{"compound": "orthorhombic YWC2", "space_group": "Pnma, no. 62", "method": "r2SCAN", "electric field gradient Vzz at Y [×10²¹ V/m²]": -1.84, "ηQ(Y)": 0.24, "electric field gradient Vzz at W [×10²¹ V/m²]": 19.1, "ηQ(W)": 0.53}